Calculated properties

Calculations on gaseous Mo(cod)(CO)⁻ (doublet, anion of: carbonyl(1,5-cyclooctadiene)molybdenum) with ωB97X-D3(BJ) yield a shortest Mo-C distance (center to ligand) of 1.985 Å, a longest Mo-C distance (center to ligand) of 2.200 Å and a C-Mo-cod angle of 129 degrees.
Calculations on gaseous Mo(allyl)⁺ (quintet, cation of: (allyl)molybdenum) with ωB97X-D3(BJ) yield a shortest Mo-C distance (center to ligand) of 2.224 Å and a longest Mo-C distance (center to ligand) of 2.284 Å.